Calculated properties

reduced-density amorphous InGaZnO4 (ρ = 5.53 g cm⁻³), 12 non-hydroxyl O atoms (those within 4 Å of the defect) at interstitial H (charge +1; as a hydroxyl; nearest metals Ga at 2.5 Å, In at 2.7 Å, In at 2.7 Å, In at 2.8 Å and Zn at 3.1 Å) / r2SCAN (remark: not checked against measurements; a learned potential made the glass; without the cell's charged background, about 0.2 eV higher per unit of positive charge) / mean initial-state O 1s binding-energy shift (relative to the same atoms without the defect) 0.06 eV